Calculated properties

We ran ωB97M-V//ωB97X-D3(BJ) on ion-pair production in the gas phase (e + Zn(GeH<sub>3</sub>)Cl → Zn(GeH<sub>3</sub>)⁺ + Cl⁻ + e) (remark: not checked against measurements) and found that its thermochemical threshold energy at 0 K is 7.78 eV.